* zinc-blende indium(III) phosphide in F-43m, cubic, N$_{\mathrm{P}}$-V$_{\mathrm{P}}$ pair, charge 0, spin 1/2, about C1 symmetry, nucleus: In with 4 P at 2.56 to 2.57 Å, 4.27 Å from the atom with the most spin: DD-PBE0 on HSE06 geometries (remark: this charge is never the stable one; the isotropic part lacks core polarization) isotropic ¹¹⁵In hyperfine coupling a 105 MHz, axial ¹¹⁵In hyperfine coupling b (A∥ = a + 2b) 4.83 MHz
* bixbyite In2O3 in Ia-3, vanadium (V, which isn't a vacancy) on In's site, charge 0, spin 1, on the In site with 6 O at a mean 2.19 Å, about C2 symmetry, nucleus: In with 6 O at 2.16 to 2.21 Å, 3.34 Å from the atom with the most spin, mean of 2 alike: HSE06 (remark: the isotropic part lacks core polarization) isotropic ¹¹⁵In hyperfine coupling a 52.8 MHz, axial ¹¹⁵In hyperfine coupling b (A∥ = a + 2b) 0.88 MHz